| formula | symmetry | system | functional | maximum first-shell bond length around polonium [Å] | out-of-plane strain normal to (001) [%] |
|---|---|---|---|---|---|
| CsPo | Pbam, No. 55 | +1% isotropic strain within the (001) plane | HSE06 | 2.977 | -0.512 |